PET-MAD-S 1.6 (machine-learned potential) predicts that GaAl$_{2}$As$_{2}$Bi (space group I$\bar{4}$m2) has a heat of formation of -0.30 eV/atom.
MS0 predicts that Ag$_{2}$PbBr$_{4}$ (space group C2/m) has a heat of formation of -0.63 eV/atom.
PBEsol+D3 predicts that K$_{4}$CdP$_{2}$ (space group R$\bar{3}$m) has a heat of formation of -0.34 eV/atom.
r2SCAN+D3(BJ)-ATM gives Mg2ZnCdSe4 (space group Cm) (remark: doubtful: it includes the strain energy of another functional's geometry) a heat of formation of -1.11 eV/atom.
r²SCAN predicts that CaPt$_{3}$Si (space group I4mm) has a heat of formation of -1.02 eV/atom.
PET-OMat-S (machine-learned potential) predicts that La$_{2}$IrAg (space group P2$_{1}$/m) has a heat of formation of -0.58 eV/atom.
PBEsol+D3 gives NaLiCdSnS3Se (space group P1) a heat of formation of -0.87 eV/atom.
PET-OMat-S (machine-learned potential) gives Ni5InP (space group P4/mmm) a heat of formation of -0.31 eV/atom.
mBEEF predicts that CaLaRu$_{2}$Sn$_{2}$ (space group P4mm) (remark: doubtful: it includes the strain energy of another functional's geometry) has a heat of formation of -0.55 eV/atom.
GGA-PBEsol predicts that Ti$_{2}$TaGe$_{3}$ (space group P2/m) has a heat of formation of -0.33 eV/atom.
PET-MAD-S 1.6 (machine-learned potential) gives CuAuSn (space group R-3m) a heat of formation of 0.02 eV/atom.
HSE gives La$_{2}$GaSi$_{2}$Ge (space group P$\bar{6}$m2) (remark: doubtful: it includes the strain energy of another functional's geometry) a heat of formation of -0.72 eV/atom.
r2SCAN-L predicts that Zr$_{2}$TaCN (space group C2) (remark: doubtful: it includes the strain energy of another functional's geometry) has a heat of formation of -1.06 eV/atom.
AM05 gives InGa$_{2}$Al$_{2}$Sb$_{5}$ (space group Cm) (remark: doubtful: it includes the strain energy of another functional's geometry) a heat of formation of -0.10 eV/atom.
r²SCAN predicts that In$_{2}$Al$_{3}$N$_{5}$ (space group I$\bar{4}$m2) has a heat of formation of -0.94 eV/atom.
GGA-PBEsol gives LaPt$_{4}$Zn (space group F$\bar{4}$3m) a heat of formation of -0.75 eV/atom.